DFT results

PBEsol run on LiCuClBr (P3m1), (11-20) face, film 3.9 angstroms in thickness finished: mean NN distance = 2.265 angstrom, distance between the top and bottom atomic planes of the slab = 2.453 angstrom, shortest interatomic distance = 2.205 angstrom
PBE run on ordered NiGe0.5Si0.5 (Pmn21), (1 0 0) face, film 8.5 angstroms in thickness finished: mean NN distance = 2.295 angstrom, distance between the top and bottom atomic planes of the slab = 6.880 angstrom, shortest interatomic distance = 2.242 angstrom
PBE+D3(BJ) run on WMo2Re2S10 (Cm), sheet, 1 layer finished: mean NN distance = 2.383 angstrom, thickness excluding van der Waals radii = 3.256 angstrom, lattice parameter along the a axis = 3.100 angstrom, unit-cell edge length b = 28.02 angstrom
PBEsol run on copper monoxide (P42/mmc), (1 0 1) face, film 10.1 angstroms in thickness finished: mean NN distance = 1.874 angstrom, distance between the top and bottom atomic planes of the slab = 8.585 angstrom, shortest interatomic distance = 1.822 angstrom
PBEsol run on rock-salt columbium carbide, (0 0 1) face, film 8.9 angstroms in thickness finished: mean NN distance = 2.128 angstrom, distance between the top and bottom atomic planes of the slab = 6.733 angstrom, shortest interatomic distance = 2.038 angstrom
LDA run on lithium metahafnate (C2/m), (1 0 0) face, film 4.7 angstroms in thickness finished: mean NN distance = 2.066 angstrom, distance between the top and bottom atomic planes of the slab = 2.705 angstrom, shortest interatomic distance = 2.066 angstrom
PBE run on CuNbO3 (C2/m), (1 0 0) face, film 7.6 angstroms in thickness finished: mean NN distance = 1.851 angstrom, distance between the top and bottom atomic planes of the slab = 7.275 angstrom, shortest interatomic distance = 1.805 angstrom
PBE run on Pt2GeSi (Pmma), (100) surface, 5.0 Å film finished: mean NN distance = 2.459 angstrom, distance between the top and bottom atomic planes of the slab = 2.607 angstrom, shortest interatomic distance = 2.441 angstrom
PBEsol run on SrCu2As2 (I4/mmm), (1 0 1) face, film 11.6 angstroms in thickness finished: mean NN distance = 2.544 angstrom, distance between the top and bottom atomic planes of the slab = 10.57 angstrom, shortest interatomic distance = 2.322 angstrom
PBEsol run on B2 PtAl, (1 1 0) face, film 4.3 angstroms in thickness finished: mean NN distance = 2.601 angstrom, distance between the top and bottom atomic planes of the slab = 2.158 angstrom, shortest interatomic distance = 2.601 angstrom
LDA run on Co3Cu2 (Immm), (001) surface, 18.2 Å film finished: mean NN distance = 2.370 angstrom, distance between the top and bottom atomic planes of the slab = 16.68 angstrom, shortest interatomic distance = 2.276 angstrom
PBE run on SiO2 (Cc), (010) surface, 13.2 Å film finished: mean NN distance = 1.594 angstrom, distance between the top and bottom atomic planes of the slab = 12.15 angstrom, shortest interatomic distance = 1.539 angstrom
LDA run on WZ indium monoarsenide, (11-20) face, film 4.3 angstroms in thickness finished: mean NN distance = 2.551 angstrom, distance between the top and bottom atomic planes of the slab = 2.649 angstrom, shortest interatomic distance = 2.551 angstrom
PBEsol run on PdAg2ZnAl4 (Amm2), (0 1 0) face, film 4.5 angstroms in thickness finished: mean NN distance = 2.574 angstrom, distance between the top and bottom atomic planes of the slab = 2.927 angstrom, shortest interatomic distance = 2.481 angstrom
r2SCAN run on Mg2Cu2SnSb (Pmn21), (1 0 0) face, film 4.3 angstroms in thickness finished: mean NN distance = 2.572 angstrom, distance between the top and bottom atomic planes of the slab = 2.278 angstrom, shortest interatomic distance = 2.517 angstrom
PBE run on NiAs-type chromium monoantimonide, (10-10) face, film 10.4 angstroms in thickness finished: mean NN distance = 2.729 angstrom, distance between the top and bottom atomic planes of the slab = 9.291 angstrom, shortest interatomic distance = 2.719 angstrom